First-principles data

crystal & system & functional & remark & result \\
\hline
amorphous In-Ga-Zn-O (In:Ga:Zn = 4:1:1) & O atom (of a hydroxyl; neighbours Ga at 2.12 Å (which has 5 O), In at 2.19 Å (6 O), In at 2.29 Å (6 O); H at 0.986 Å; 0.99 Å from the defect) at interstitial H (charge +1; as a hydroxyl; nearest metals Ga at 2.7 Å, Ga at 2.7 Å, In at 2.8 Å, In at 2.8 Å and In at 3.0 Å) & LAK ΔSCF on r2SCAN geometries & a learned potential made the glass; without the cell's charged background, about 0.2 eV higher per unit of positive charge & O 1s chemical shift in binding energy, referenced to the average of all O sites in the defect-free film 1.22 eV \\
amorphous oxide of In and Zn in the atomic ratio 5:1 & O atom (neighbours In at 2.11 Å (which has 5 O), In at 2.25 Å (6 O), In at 2.30 Å (5 O), In at 2.34 Å (6 O); 2.25 Å from the defect) at an O vacancy (charge +2; the missing O was bonded to 4 In; nearest metals In at 2.3 Å, In at 2.7 Å, In at 2.7 Å, In at 2.8 Å and In at 3.4 Å) & HSE06 ΔSCF on r2SCAN geometries & not checked against measurements; a learned potential made the glass; without the cell's charged background, about 0.2 eV higher per unit of positive charge & O 1s chemical shift in binding energy, referenced to the average of all O sites in the defect-free film 0.96 eV \\
fluorinated monoclinic HfO2(001), with 7.6 bridging F per nm² & O atom (bonded to C; one of 4 alike) of intact adsorbed Mo(CO)6, coverage 0.95 per nm² & HSE06 ΔSCF on r2SCAN+rVV10 geometries & not checked against measurements; one of several forms of this termination; the surface is metastable, as it has a lower form & shift in O 1s binding energy from O bonded to C in gaseous hexacarbonylmolybdenum 0.14 eV \\
amorphous In-Zn oxide (In:Zn = 1:5) & O atom (neighbours Zn at 1.96 Å (which has 4 O), Zn at 1.98 Å (4 O), Zn at 2.06 Å (5 O), In at 2.23 Å (6 O)), defect-free, quenched sample 3 & LAK ΔSCF on r2SCAN geometries & not checked against measurements; a learned potential made the glass & O 1s chemical shift in binding energy, referenced to the average of all O sites in the defect-free film -0.19 eV \\
a-Al2O3 on a-SiO2 & O atom (bonded to 3 Al at 1.78 to 1.88 Å; 2.5 Å from the defect's centre; 3.1 Å into the amorphous Al2O3 from the interface) at an O vacancy (charge 0; 3.7 Å into the amorphous Al2O3 from the interface) in a stack & PBEsol ΔSCF on HSE06 geometries & atoms' shifts narrowly missed their lab check; one small model of the interface & O 1s core-level shift relative to the same atom in the defect-free structure -0.02 eV; initial-state O 1s binding energy shift relative to the same atom in the defect-free structure 0.16 eV; final-state component of the O 1s CLS vs. the same atom in the defect-free cell -0.18 eV \\
amorphous oxide of Ga and Zn in the atomic ratio 1:2 & O atom (neighbours Ga at 1.89 Å (which has 5 O), Zn at 1.96 Å (3 O), Zn at 1.97 Å (4 O), Zn at 2.02 Å (4 O); 2.76 Å from the defect) at an O vacancy holding one H (charge +1; as H on metal; the missing O was bonded to 1 Ga and 2 Zn; nearest metals Ga at 1.7 Å, Zn at 1.9 Å, Zn at 3.3 Å, Zn at 3.3 Å and Ga at 3.3 Å) & r2SCAN ΔSCF & not checked against measurements; a learned potential made the glass; without the cell's charged background, about 0.2 eV higher per unit of positive charge & O 1s chemical shift in binding energy, referenced to the average of all O sites in the defect-free film 0.06 eV \\
amorphous In-Ga oxide (In:Ga = 2:1) & O atom (neighbours In at 2.09 Å (which has 5 O), In at 2.10 Å (5 O), In at 2.23 Å (6 O); 2.7 Å from the defect) at an O vacancy holding one H (charge +1; as H on metal; the missing O was bonded to 2 In and 1 Ga; nearest metals Ga at 2.0 Å, In at 2.1 Å, In at 2.2 Å, In at 3.4 Å and In at 3.6 Å) & HSE06 ΔSCF on r2SCAN geometries & not checked against measurements; a learned potential made the glass; includes a lasting rearrangement of the glass; without the cell's charged background, about 0.2 eV higher per unit of positive charge & O 1s chemical shift in binding energy, referenced to the average of all O sites in the defect-free film -0.25 eV \\
non-crystalline Ga2O3 & O atom (neighbours Ga at 1.85 Å (which has 4 O), Ga at 1.87 Å (4 O), Ga at 1.95 Å (5 O); 3.12 Å from the defect) at an O vacancy (charge 0; the missing O was bonded to 3 Ga; nearest metals Ga at 1.6 Å, Ga at 1.7 Å, Ga at 1.8 Å, Ga at 3.2 Å and Ga at 3.4 Å) & HSE06 ΔSCF on r2SCAN geometries & not checked against measurements; a learned potential made the glass & O 1s chemical shift in binding energy, referenced to the average of all O sites in the defect-free film 0.00 eV \\
a-Al2O3 on a-InGa3Zn2O8 & O atom (bonded to 3 Al at 1.80 to 1.89 Å; 4.8 Å into the amorphous Al2O3 from the interface) in a stack & r2SCAN ΔSCF on HSE06 geometries & atoms' shifts narrowly missed their lab check; one small model of the interface & oxygen 1s binding energy minus its average over the interior of the amorphous Al2O3 layer -0.57 eV \\
a-HfO2 on a-InGaZnO4 & O atom (bonded to 1 Ga at 1.86 Å and 2 Hf at 2.02 to 2.13 Å; 0.7 Å into the amorphous HfO2 from the interface) in a stack & r2SCAN ΔSCF on HSE06 geometries & atoms' shifts narrowly missed their lab check; one small model of the interface & oxygen 1s binding energy minus its average over the interior of the amorphous HfO2 layer 1.03 eV \\
amorphous oxide of In and Ga in the atomic ratio 1:5 & O atom (neighbours Ga at 1.85 Å (which has 3 O), Ga at 1.86 Å (4 O), Ga at 1.97 Å (5 O); 2.76 Å from the defect) at interstitial H (charge -1; as H on metal; nearest metals Ga at 1.6 Å, In at 2.3 Å, Ga at 3.0 Å, In at 3.1 Å and Ga at 3.2 Å) & HSE06 ΔSCF on r2SCAN geometries & not checked against measurements; a learned potential made the glass; usually not the lowest form at this charge; without the cell's charged background, about 0.2 eV higher per unit of positive charge & O 1s chemical shift in binding energy, referenced to the average of all O sites in the defect-free film 0.18 eV \\
bare (001) surface of C54-TiSi2 & O atom (bonded to C; one of 2 alike) of intact adsorbed dicobalt hexacarbonyl tert-butylacetylene, surface coverage 0.64 nm⁻² & RPBE ΔSCF on r2SCAN+rVV10 geometries & not checked against measurements; the thin slab distorts; the surface is metastable, as it has a lower form; partly dissociated, with a bond stretched by over 18%; a charge-transfer final state, so the main line may lie higher & ΔEB(O 1s) + Φ(adsorbate-free surface), relative to gaseous Co2(CO)6(HC≡CtBu), O bonded to C -2.92 eV \\
HfO2/SiO2/(110) Si heterostructure & O atom (bonded to 4 Hf at 2.03 to 2.77 Å; 2.6 Å from the defect's centre; 1.1 Å into the amorphous HfO2 from the SiO2/HfO2 interface nearest the channel's upper face) at an O vacancy (charge 0; 1.5 Å into the amorphous HfO2 from the SiO2/HfO2 interface nearest the channel's upper face) in a stack & HSE06 ΔSCF & atoms' shifts narrowly missed their lab check; one small model of the interface; includes this model's interface dipole & O 1s BE shift vs. the mean BE inside defect-free a-SiO2 on the channel's top surface -1.21 eV \\
baddeleyite (ZrO2) & pair made of an oxygen vacancy and a substitutional lanthanum impurity at the zirconium site, charge +1, on the O site with 3 Zr at 2.05 to 2.16 Å, atom: O with 2 Zr at 2.00 to 2.11 Å and 1 La at 2.23 Å, 2.2 Å from the defect & PBEsol ΔSCF on r2SCAN geometries & such values missed their lab check & oxygen 1s core-electron binding energy minus its value at the same site in the defect-free lattice -0.13 eV; O 1s XPS chemical shift vs. the mean of all oxygen sites in the defect-free crystal -0.36 eV \\
a-HfO2 on a-SiO2 & O atom (bonded to 1 O at 1.44 Å and 2 Hf at 2.14 Å; 2.5 Å from the defect's centre; 1.0 Å into the amorphous HfO2 from the interface) at interstitial O (charge 0; 0.7 Å into the amorphous SiO2 from the interface) in a stack & r2SCAN ΔSCF on HSE06 geometries & atoms' shifts narrowly missed their lab check; one small model of the interface; includes a wider rearrangement of the stack; atoms move off their sites & O 1s binding energy shift relative to the average inside the defect-free amorphous HfO2 2.45 eV \\
bare Ta(110) & O atom (bonded to 3 Ta of the surface) of adsorbed atomic O, coverage 0.81 per nm² & PBEsol ΔSCF on r2SCAN+rVV10 geometries & not checked against measurements & EB(O 1s) + Φ(adsorbate-free surface) − EB(O 1s of O bonded to 2 H in gas-phase H2O) -4.21 eV \\